First-principles data

Calculations on Cl-substituted IrSi(011) (Si-terminated, one Si → Cl, site depth 2.7 Å) (axes chosen so that b < a < c) with rev-vdW-DF2 (remark: this method missed its lab check on pure metals; a whole plane shifted sideways, so it may depend on the slab's size) yield a substitution energy of Cl for Si (Cl referenced to gas-phase HCl minus ½ H2, Si to solid Si) of 4.60 eV.
Calculations on the ligand transfer F* + CCl4 → Cl* + CFCl3, which hands Cl to a top Al atom (originally bonded to 6 F) on alpha-AlF3 (01-12), 6-fold coordinated site (1.92 nm^2 surface supercell) with rev-vdW-DF2//r2SCAN+rVV10 (remark: not checked against measurements) yield an adsorption energy of the reactant in the initial state, negative when bound of -0.51 eV, an energy change of reaction, separated reactants to products after desorption of 0.18 eV, a ΔE_rxn (separated reactants → adsorbed products, before desorption) of -0.40 eV and a ΔE_des of the gaseous product of 0.58 eV.
With r²SCAN, we obtain for an In atom (bonded to 5 O; 2.62 Å from the defect) at interstitial H (charge +1; as a hydroxyl; nearest metals In at 2.6 Å, In at 2.6 Å, Ga at 2.8 Å, Zn at 3.1 Å and In at 3.1 Å) in amorphous InGaZnO4 of low density (5.53 g/cm³) (remark: such values missed their lab check, which had only other elements; a learned potential made the glass; includes a lasting rearrangement of the glass) a ¹¹⁵In C_Q of 286 MHz and a η (EFG) of 0.43.
Calculations on interstitial oxygen in amorphous Ga2O3 (at the position where it settles into a peroxide moiety at charge 0, one O bridging Ga atoms at 1.86 and 2.16 Å, the other bridging Ga atoms at 1.90 and 2.16 Å) with HSE (remark: a learned potential made the glass; not checked against measurements, and a related check on crystals missed; the RPA puts such levels lower in energy; one site in one model) yield a (0/−2) CTL below the CBM of 1.26 eV.
With ωB97M-V//ωB97X-D3(BJ), we obtain for gaseous SO2(OH)⁺ (cation of: hydroxodioxosulfur) a ground-state spin multiplicity (2S + 1) of 1.
Calculations on the aqueous HF + H3PO4 etch step that breaks the Si-O bond of the SiO2 model cluster Si(OSiH3)3-OH (1 M pre-complexed etchant, +3 explicit H2O, associative route) with LC-ωPBE-D3(BJ)/SMD//B3LYP-D4 (remark: this method missed its lab check) yield a ΔG of the reactant complex vs. separated reactants (25 °C) of 16.4 kJ mol⁻¹, a first transition-state free energy with respect to infinitely separated reactants (silicon–fluorine bond formation and hydrogen transfer, 25 °C) of 55.6 kJ mol⁻¹, a relative free energy ΔG of the adduct IM1 at 25 °C (separated reactants taken as zero) of 48.8 kJ mol⁻¹, a Gibbs energy ΔG of the 2nd intermediate (addition complex) relative to the infinitely separated reactants at 25 °C of 42.0 kJ mol⁻¹, a G_rel of the 3rd intermediate (adduct, T = 25 °C, zero at isolated reactants) of 36.6 kJ mol⁻¹ and a relative Gibbs energy of TS4 (Si-O bond breaking, 25 °C, separated reactants set to zero) of 42.1 kJ mol⁻¹.
Calculations on interstitial Ti in InAl7N8 (Cm) (an ordered alloy) with HSE (remark: a lower state may be missing; less sure for a partly filled d or f shell; the host's gap may be too narrow; this method missed its lab check) yield a (+4/+3) CTL above the VBM of 0.75 eV, a (+4/+3) CTL below the CBM of 3.80 eV, a (+3/+2) CTL above the VBM of 2.20 eV, a (+3/+2) CTL below the CBM of 2.35 eV, a (+2/+1) CTL above the VBM of 3.76 eV and a (+2/+1) CTL below the CBM of 0.79 eV.
Calculations on the isolated neutral Fe–Co diatomic system (state: lowest found, energy reference: free atoms) with scalar-relativistic Hartree-Fock (remark: not checked against measurements) yield an interaction potential at an internuclear distance of 0.25 Å of 7592.0 eV, an interaction potential at an internuclear distance of 0.3 Å of 4896.4 eV, an interaction potential at an internuclear distance of 0.35 Å of 3332.5 eV, an interaction potential at an internuclear distance of 0.4 Å of 2365.5 eV, an interaction potential at an internuclear distance of 0.45 Å of 1631.1 eV and an interaction potential at an internuclear distance of 0.5 Å of 1133.2 eV.
Calculations on anatase TiO2 with 1 La for Ti and 1 P for Ti in 8 formula units (lowest arrangement found, stress-free) with HSE06 on r2SCAN+rVV10 geometries (remark: the same calculation in r2SCAN+rVV10 missed its lab check; the rutile cell is partly reconstructed; the anatase cell is probably only metastable; the anatase cell is partly reconstructed; these methods wrongly put other TiO2 phases below rutile) yield a total-energy difference (this phase minus rutile) of -71.9 meV per formula unit.
With RPBE//rev-vdW-DF2, we obtain for Si2H6* + Cl* → SiH3SiH2* + HCl* on Mo(110) (5.3 Cl/nm² precoverage) (cell cross-section 1.12 nm^2) (remark: not checked against measurements; an adsorbate has partly split; it may split as it lands; the layer rearranges into a higher form than its reference, and a lower one may exist; an adsorbed state may be short-lived) a reaction energy relative to isolated adsorbed species, without coadsorbate interactions of 1.83 eV.
With r2SCAN with semicore states, we obtain for an In atom (bonded to 6 O at 2.09 to 2.45 Å) in amorphous 4:2:3 indium-gallium-zinc oxide (quenched sample no. 2, free of defects) (remark: such values missed their lab check, which had only other elements; a learned potential made the glass) a ¹¹⁵In C_Q of 218 MHz.
With transition-state theory on RPBE//r2SCAN+rVV10, we obtain for the etch step (*Si)SiF3 + HF(g) → *SiH + SiF4(g) (HF breaking the last Si-Si back bond; once the site has reacted with 2 F2) on Si(100)-(2×1):F with one F on each dimer atom (1.18 nm^2 surface supercell) (remark: r2SCAN+rVV10 missed its lab check on barriers) a log10 of the rate per empty site in s⁻¹ for gas-phase reactant at 1 Torr crossing the barrier at 25 °C of -26.3, a log10 of the rate per empty site in s⁻¹ for gas-phase reactant at 1 Torr crossing the barrier at 250 °C of -14.0 and a log10 of the rate per empty site in s⁻¹ for gas-phase reactant at 1 Torr crossing the barrier at 600 °C of -7.3.
Calculations on interstitial Li in amorphous Si2N2O (charge state 0, ground-state site in each structural model, averaged over models) with HSE06 on r2SCAN geometries (remark: not checked against measurements; a learned potential made the glass; the guest binds to a flaw of the glass in some cells; charge or spin leaves the guest in some cells) yield a solution energy relative to an isolated Li atom of -2.35 eV.
With HSE, we obtain for a Si vacancy near the interface of SiO2 on 4H-SiC(11-20) (4H-SiC region, 5.3 Å from interface no. 2, 4 C in the site's first coordination shell) (remark: one site in one model; the defect moves or rebonds away from this site) a net spin moment of the cell at charge +2 of 0.00 Bohr magnetons and a minimum C–C distance across the vacancy (q = +2) of 1.51 Å.
Calculations on the gas-phase dissociative electron attachment e⁻ + phenol → OPh + H⁻ with PBE0-D3(BJ)//ωB97X-D3(BJ) (remark: not checked against measurements) yield a 0 K thermochemical limit for the reaction of 2.97 eV.
Calculations on F on O's site in amorphous In-Zn oxide (In:Zn = 1:2) (at an O site originally bonded to Zn at 1.99 Å, In at 2.17 Å, In at 2.19 Å, In at 2.35 Å) with HSE (remark: a learned potential made the glass; not checked against measurements; one site in one model) yield a (+1/−1) CTL below the CBM of -1.39 eV.
Calculations on the 6-cation-layer brookite TiO2(001) slab in vacuum (Miller indices based on a 9.2 × 5.4 × 5.1 Å unit cell, relaxed in-plane lattice constants, areas taken before relaxation, unpassivated) with r2SCAN+rVV10 (remark: not checked against measurements) yield a lower principal in-plane strain from the bulk's lattice (positive if tensile) of 0.26 %, a higher principal in-plane strain from the bulk's lattice (positive if tensile) of 0.87 % and an energy gained by relaxing the in-plane lattice of 1.7 meV per cation.
With r2SCAN on PBEsol geometries, we obtain for B atoms randomly occupying interstitial sites in Rh (rhodium) (Fm-3m, #225) (2.9 defects per 100 lattice sites) a DOS at E_F of 1.2 states/(eV atom).
With ωB97M-V/SMD//B3LYP-D4, we obtain for the transition state in the aqueous cleavage of the Ge-Ge bond of GeH(GeH3)(SiH3)-GeH3 (a cluster model of SiGe) by HF (3 further explicit waters, etchant at 1 mol/L, direct path with no adduct; at this point: Ge-F forms, Ge-Ge breaks and 4 H transfers) a Wiberg bond index of the Ge–Ge bond to the leaving group of 0.07, an intrinsic atomic orbital (IAO) charge on the Ge center of 0.52 e, an IAO partial charge of the leaving germanium atom of -0.25 e and a bond order (Wiberg) of the nascent Ge–F bond of 0.52.
With B3LYP-D4/C-PCM, we obtain for the intermediate in the aqueous oxidation of the Si-H bond of Si(SiH3)(PH2)(OH)-H (a cluster model of silicon with phosphorus) by H2O2 (3 further explicit waters, etchant at 1 mol/L, multistep oxidation; at this point: adduct) an interatomic distance r(Si-H) for the bond to the departing group of 1.539 Å.
Calculations on a free-standing (111) film of 3 cation layers cut from non-polar orthorhombic (Pbcn) HfO2 (indexed on a 4.9 × 5.7 × 5.2 Å cell, bare) with HSE06 on r2SCAN+rVV10 geometries (remark: not checked against measurements) yield an E(parent bulk) − E(monoclinic P21/c bulk) of 65.5 meV per cation.
Calculations on fluorine incorporated on the oxygen sublattice in hafnon (hafnium silicate) (charge 0, spin 1/2, about Cs symmetry, nucleus: Si with 4 O at 1.64 to 1.66 Å and 1 Si at 2.66 Å, 2.66 Å from the atom with the most spin) with DD-PBE0 on HSE06 geometries (remark: this charge is never the stable one) yield an atomic spin population (Voronoi partitioning) of 0.098 electrons.
Calculations on a single silicon vacancy near the boundary between SiO2 and (110) Si0.75Ge0.25 epitaxially strained to Si (4.5 Å deep in Si0.75Ge0.25 from interface 2, site coordinated by 1 Ge and 3 Si) with HISS (remark: one site in one model; a nearby site is lower; a lower state of another sort isn't counted; the same calculation in HSE06 missed its lab check) yield a (-1/-2) charge transition level above the VBM of Si0.75Ge0.25 of 1.16 eV.
With r2SCAN on HSE06 geometries, we obtain for the carbon–phosphorus complex (C_O–P_Si) in α-quartz silica (charge 0, spin 1/2, about C1 symmetry, nucleus: Si with 3 O at 1.62 to 1.63 Å and 1 C at 1.77 Å, 1.77 Å from the atom with the most spin) an atomic spin population (Voronoi partitioning) of 0.017 electrons.
Calculations on gaseous GeFI (name: fluoroiodogermylene) with binary-encounter-Bethe (BEB) theory on Hartree-Fock orbitals with an ωB97M-V threshold (remark: not checked against measurements) yield an electron-impact total ionization cross section (TICS) at 70 eV of 9.17 Å², an electron-impact total ionization cross section (TICS) at 100 eV of 8.60 Å², an electron-impact total ionization cross section (TICS) at 200 eV of 6.54 Å², an electron-impact total ionization cross section (TICS) at 500 eV of 3.74 Å² and an electron-impact total ionization cross section (TICS) at 1000 eV of 2.25 Å².
Calculations on an In atom (bonded to 5 O at 2.05 to 2.18 Å) in amorphous indium-zinc oxide (5:1 In:Zn) (quenched sample no. 2, free of defects) with r2SCAN with semicore states (remark: such values missed their lab check, which had only other elements; a learned potential made the glass) yield a ¹¹⁵In C_Q of 218 MHz.
With PBE0-D3(BJ), we obtain for gaseous FeF3 a total dipole moment of 0.00 D, a highest occupied molecular orbital (HOMO) energy of -10.47 eV, a computed energy difference between the LUMO and the HOMO of 5.29 eV, a zero-point vibrational energy of 15.6 kJ mol⁻¹, a standard entropy S° at 298 K of 312 J/(mol K) and a harmonic wavenumber of the strongest infrared band of 746 1/cm.
With PBEsol on r2SCAN+rVV10 geometries, we obtain for a freestanding ZrO2 membrane with (001) faces and 6 cation layers, derived from the monoclinic P21/c polymorph (surface loading of 4 H2O for every 27 Å² of each face) (remark: not checked against measurements) a formation energy relative to monoclinic P21/c bulk and gas-phase H2O at 0 K of -295.9 meV per cation.
With B2GP-PLYP-D3(BJ)//ωB97X-D3(BJ), we obtain for the gas-phase dissociative electron attachment e⁻ + Zn(OH)(acac) → Zn(acac)⁻ + OH (acac: acetylacetonato) (remark: not checked against measurements) a 0 K thermochemical limit for the reaction of 2.87 eV.
Calculations on Ge on Al's site in wurtzite AlN (P63mc) (charge +1, no free-carrier scattering, 1e20 defects/cm³, averaged over directions) with PBEsol (partly with r2SCAN force constants) + T-matrix and Boltzmann transport (remark: the same calculation in r2SCAN missed its lab check on dopants that give free carriers; the defect's scattering is probably a little low) yield a κ_L at 200 K of 261 W m⁻¹ K⁻¹, a κ_L at 400 K of 131 W m⁻¹ K⁻¹ and a κ_L at 600 K of 89.2 W m⁻¹ K⁻¹.
Calculations on an isolated pair of neutral Mo and La atoms (lowest electronic state found, positive if the La end is positive) with scalar-relativistic r2SCAN yield a permanent dipole moment (PDM) at R = 0.8 Å of 1.49 D, a permanent dipole moment (PDM) at R = 0.9 Å of 0.05 D, a permanent dipole moment (PDM) at R = 1 Å of 1.42 D, a permanent dipole moment (PDM) at R = 1.1 Å of 1.25 D, a permanent dipole moment (PDM) at R = 1.2 Å of 1.27 D and a permanent dipole moment (PDM) at R = 1.3 Å of 0.84 D.
Calculations on gaseous Ru(C14H15)(C5Me5) (C14H15 has SMILES Cc1c2c(c(C)[c-]3cccc13)CCC2) (from the crystal with space group P-1, 2 formula units per primitive cell) with rev-vdW-DF2 yield a total dipole moment of 1.02 D and an average ruthenium–carbon bond length of 2.190 Å.